Computed values

At the r2SCAN+rVV10 level, Cs2PdSe2 in Immm shows a C11 of 84.4 GPa, a C12 of 20.4 GPa, a C13 of 14.9 GPa, a C22 of 40.7 GPa, a C23 of 21.1 GPa and a C33 of 52.6 GPa. According to r2SCAN meta-GGA, MoCo2Zn in #225 has a reflectivity (450 nm) of 67 %, a reflectivity (550 nm) of 69 %, a reflectivity (633 nm) of 68 % and a reflectivity (650 nm) of 67 %.